Relaxed structures from a DFT study of the reaction N-SiH2(NHtBu)* + NH2 → N-SiH(NH2)(NHtBu)* + H (ligand's substitution by a radical; following N-H* + SiH2(NHtBu)2 → N-SiH2(NHtBu)* + tBuNH2; the grafted Si is bonded to one NH of the surface) on β-Si3N4(0001) with 6.0 NH2 and 6.0 NH per nm²

They can include metastable forms and reference structures, such as a clean host or a free molecule. Learned potentials proposed many of the starting structures, and made any amorphous part.

A slab (C4H57N71Si46), relaxed in r2SCAN+rVV10 with the first 60 atoms held:
178
Lattice="13.1581 0 0 -6.5791 11.3953 0 0 0 27.5" pbc="T T F"
H 10.907 0.976 6
H 6.859 1.361 6
H 1.971 1.461 6
H 4.328 4.775 6
H 0.28 5.159 6
H 8.55 5.26 6
H -2.251 8.573 6
H 6.859 8.958 6
H 1.971 9.058 6
H 4.546 1.866 6.36
H -0.657 2.727 6.36
H 9.268 3.005 6.359
H -2.033 5.664 6.36
H 5.922 6.525 6.36
H 2.69 6.803 6.359
H 4.546 9.463 6.36
H -0.657 10.323 6.36
H -3.89 10.602 6.359
N 8.772 0 7.197
Si 10.487 0.212 7.197
Si 7.731 1.378 7.197
Si 1.52 2.207 7.197
N -0.203 2.392 7.197
N 4.609 2.426 7.197
N 8.752 2.779 7.197
N 2.193 3.798 7.197
Si 3.908 4.011 7.197
Si 1.152 5.177 7.197
Si 8.099 6.006 7.197
N -1.97 6.225 7.197
N 6.376 6.19 7.197
N 2.173 6.577 7.197
N -4.386 7.597 7.197
Si -2.672 7.809 7.197
Si 7.731 8.975 7.197
Si 1.52 9.804 7.197
N -0.203 9.989 7.197
N 4.609 10.023 7.197
N -4.406 10.375 7.197
N 4.386 0 8.649
N 10.985 1.02 8.649
N 1.97 1.372 8.649
N 6.782 1.406 8.649
Si 5.059 1.591 8.649
Si -1.152 2.42 8.649
Si 9.251 3.586 8.649
N -2.193 3.798 8.649
N 4.406 4.818 8.649
N 0.203 5.205 8.649
N 8.549 5.171 8.649
Si -1.52 5.39 8.649
Si 5.427 6.218 8.649
Si 2.672 7.384 8.649
N 4.386 7.597 8.649
N -2.173 8.617 8.649
N 1.97 8.969 8.649
N 6.782 9.003 8.649
Si 5.059 9.188 8.649
Si -1.152 10.017 8.649
Si -3.908 11.183 8.649
Si 10.493 0.2 10.105
Si 7.739 1.386 10.101
Si 1.504 2.208 10.103
N -0.221 2.392 10.097
N 4.618 2.414 10.095
N 8.76 2.79 10.093
N 2.193 3.798 10.132
Si 3.914 3.998 10.102
Si 1.16 5.189 10.101
Si 8.085 6.009 10.1
N -1.962 6.211 10.095
N 6.361 6.19 10.095
N 2.182 6.59 10.095
N -4.385 7.598 10.13
Si -2.664 7.798 10.102
Si 7.739 8.987 10.102
Si 1.506 9.802 10.107
N -0.219 9.988 10.093
N 4.618 10.01 10.096
N -4.399 10.389 10.094
N 2.194 11.392 10.13
Si 9.244 3.604 11.549
N 4.384 0.004 11.642
N 10.988 1 11.562
N 1.947 1.374 11.558
N 6.798 1.418 11.553
Si 5.08 1.588 11.556
Si -1.166 2.405 11.56
N 4.412 4.799 11.557
N 0.216 5.219 11.556
N 8.535 5.18 11.554
Si -1.504 5.384 11.556
Si 5.416 6.205 11.556
Si 2.669 7.402 11.555
N 4.388 7.597 11.65
N -2.167 8.6 11.556
N 1.942 8.969 11.567
N 6.798 9.012 11.558
Si 5.078 9.184 11.556
Si -1.166 10.01 11.551
Si -3.911 11.2 11.554
N 10.963 3.797 11.653
N -0.158 2.43 12.945
N 4.575 2.453 12.94
N 8.734 2.731 12.927
N -2.018 6.25 12.936
N 6.424 6.219 12.937
N 2.197 6.503 12.934
N -0.166 10.037 12.929
N 4.572 10.055 12.935
N -4.398 10.319 12.935
Si 10.47 0.223 13.032
Si 7.717 1.358 13.024
Si 1.538 2.203 13.024
Si 3.902 4.019 13.02
Si 1.149 5.152 13.015
Si 8.118 6.008 13.018
Si -2.678 7.826 13.02
Si 7.729 8.96 13.019
Si 1.525 9.807 13.038
N 2.197 3.792 13.183
N -4.382 7.596 13.188
N 2.191 11.393 13.18
H 4.188 1.82 13.638
H -0.47 3.145 13.602
H -2.423 5.617 13.624
H 2.978 6.412 13.586
H 6.08 6.888 13.625
H -3.648 10.288 13.624
H -0.517 10.708 13.61
H 9.435 2.802 13.655
H 4.247 9.43 13.668
H 1.809 7.912 14.27
N 6.757 1.288 14.444
N 2.096 1.37 14.431
N 4.334 4.931 14.423
N 0.144 5.093 14.423
N 8.662 5.17 14.435
N -2.218 8.718 14.429
N 1.941 8.908 14.44
N 6.734 8.908 14.437
N 10.964 0.982 14.5
H 11.848 1.468 14.523
H -0.51 5.854 14.543
H -1.227 8.889 14.54
H 1.77 0.424 14.567
H 8.258 4.26 14.607
H 5.312 5.134 14.57
H 6.106 9.688 14.577
H 6.114 2.026 14.682
H 10.273 1.403 15.103
H 7.191 0.835 15.239
H 2.02 1.907 15.284
H 3.881 4.64 15.278
H 0.655 4.92 15.278
H 8.63 5.736 15.272
H -2.626 8.372 15.287
H 7.256 8.713 15.281
H 4.233 10.738 15.902
Si 2.34 9.302 16.061
H 0.258 10.296 16.203
N 3.9 9.919 16.406
H 4.638 9.235 16.493
N 1.182 10.478 16.574
H 2.299 8.002 16.794
H 8.358 1.683 17.043
H 5.95 0.926 17.234
H 9.663 0.659 17.681
C 8.638 0.994 17.846
C 1.111 11.186 17.871
C 6.254 0.276 18.058
H -1.015 10.823 18.097
H 8.599 1.537 18.793
H 2.521 9.914 18.919
H 6.155 0.837 18.989
C 1.493 10.264 19.032
H 0.834 9.394 19.063
H 1.416 10.791 19.986

A slab (C4H57N71Si46), relaxed in r2SCAN+rVV10 with the first 60 atoms held:
178
Lattice="13.1581 0 0 -6.5791 11.3953 0 0 0 27.5" pbc="T T F"
H 10.907 0.976 6
H 6.859 1.361 6
H 1.971 1.461 6
H 4.328 4.775 6
H 0.28 5.159 6
H 8.55 5.26 6
H -2.251 8.573 6
H 6.859 8.958 6
H 1.971 9.058 6
H 4.546 1.866 6.36
H -0.657 2.727 6.36
H 9.268 3.005 6.359
H -2.033 5.664 6.36
H 5.922 6.525 6.36
H 2.69 6.803 6.359
H 4.546 9.463 6.36
H -0.657 10.323 6.36
H -3.89 10.602 6.359
N 8.772 0 7.197
Si 10.487 0.212 7.197
Si 7.731 1.378 7.197
Si 1.52 2.207 7.197
N -0.203 2.392 7.197
N 4.609 2.426 7.197
N 8.752 2.779 7.197
N 2.193 3.798 7.197
Si 3.908 4.011 7.197
Si 1.152 5.177 7.197
Si 8.099 6.006 7.197
N -1.97 6.225 7.197
N 6.376 6.19 7.197
N 2.173 6.577 7.197
N -4.386 7.597 7.197
Si -2.672 7.809 7.197
Si 7.731 8.975 7.197
Si 1.52 9.804 7.197
N -0.203 9.989 7.197
N 4.609 10.023 7.197
N -4.406 10.375 7.197
N 4.386 0 8.649
N 10.985 1.02 8.649
N 1.97 1.372 8.649
N 6.782 1.406 8.649
Si 5.059 1.591 8.649
Si -1.152 2.42 8.649
Si 9.251 3.586 8.649
N -2.193 3.798 8.649
N 4.406 4.818 8.649
N 0.203 5.205 8.649
N 8.549 5.171 8.649
Si -1.52 5.39 8.649
Si 5.427 6.218 8.649
Si 2.672 7.384 8.649
N 4.386 7.597 8.649
N -2.173 8.617 8.649
N 1.97 8.969 8.649
N 6.782 9.003 8.649
Si 5.059 9.188 8.649
Si -1.152 10.017 8.649
Si -3.908 11.183 8.649
N 8.772 0 10.136
Si 10.494 0.201 10.106
Si 7.738 1.39 10.102
Si 1.505 2.208 10.102
N -0.219 2.391 10.095
N 4.616 2.413 10.093
N 8.76 2.792 10.095
N 2.194 3.798 10.132
Si 3.915 3.999 10.102
Si 1.16 5.189 10.101
Si 8.085 6.005 10.103
N -1.962 6.213 10.094
N 6.36 6.189 10.095
N 2.181 6.59 10.092
N -4.386 7.596 10.133
Si -2.665 7.798 10.102
Si 7.737 8.986 10.102
Si 1.507 9.802 10.109
N -0.218 9.991 10.094
N 4.617 10.009 10.095
N -4.4 10.388 10.094
N 4.382 0.001 11.641
N 10.996 0.997 11.564
N 1.945 1.374 11.557
N 6.793 1.427 11.559
Si 5.071 1.586 11.551
Si -1.162 2.407 11.557
Si 9.253 3.603 11.555
N -2.189 3.8 11.642
N 4.42 4.792 11.559
N 0.217 5.218 11.555
N 8.53 5.173 11.559
Si -1.502 5.386 11.553
Si 5.417 6.204 11.557
Si 2.666 7.401 11.553
N 4.386 7.593 11.644
N -2.167 8.601 11.557
N 1.941 8.971 11.568
N 6.795 9.019 11.558
Si 5.073 9.18 11.554
Si -1.165 10.009 11.551
Si -3.915 11.199 11.553
N -0.161 2.431 12.941
N 4.542 2.436 12.939
N 8.785 2.714 12.936
N -2.019 6.25 12.932
N 6.426 6.226 12.937
N 2.195 6.496 12.922
N -0.159 10.048 12.927
N 4.547 10.034 12.935
N -4.397 10.319 12.936
Si 10.483 0.223 13.034
Si 7.74 1.363 13.009
Si 1.531 2.206 13.021
Si 3.895 4.021 13.022
Si 1.144 5.153 13.018
Si 8.12 6.009 13.022
Si -2.678 7.823 13.019
Si 7.726 8.961 13.018
Si 1.535 9.807 13.049
N 2.193 3.791 13.184
N -4.384 7.6 13.19
N 2.197 11.393 13.193
H 4.069 1.806 13.589
H 9.546 2.654 13.613
H -0.494 3.113 13.622
H -2.42 5.618 13.624
H 2.954 6.445 13.603
H 6.076 6.889 13.626
H 4.139 9.394 13.613
H -3.642 10.281 13.619
H -0.548 10.66 13.638
H 1.696 7.923 14.214
H 5.964 2.046 14.327
N 2.096 1.37 14.427
N 6.743 1.4 14.44
N 4.343 4.921 14.422
N 0.148 5.107 14.429
N 8.681 5.174 14.425
N -2.214 8.71 14.434
N 1.943 8.888 14.44
N 6.722 8.927 14.431
N 10.934 1.09 14.458
H 11.91 1.353 14.508
H 8.396 4.212 14.541
H -0.503 5.872 14.54
H 6.112 9.728 14.538
H 1.778 0.42 14.558
H 5.319 5.131 14.571
H -1.218 8.83 14.574
H 7.298 1.721 15.227
H 10.682 0.543 15.281
H 2.014 1.906 15.28
H 3.873 4.67 15.28
H 0.672 4.973 15.284
H 8.616 5.692 15.289
H -2.643 8.355 15.279
H 7.235 8.75 15.285
H 0.576 11.035 15.687
H 4.376 9.408 15.813
Si 2.086 8.963 16.194
N 3.661 9.864 16.373
N 1.132 10.743 16.499
H 1.931 11.381 16.518
H -1.504 10.256 16.756
H 5.785 1.245 16.98
H 4.006 9.812 17.327
H -0.559 8.961 17.525
C -0.895 9.995 17.626
C 0.306 10.927 17.736
C 6.42 0.984 17.828
H 7.273 1.668 17.853
H -1.517 10.083 18.518
H 5.847 1.134 18.745
H 1.509 9.534 18.87
C 1.172 10.571 18.938
H 2.049 11.223 18.992
H 0.6 10.696 19.859
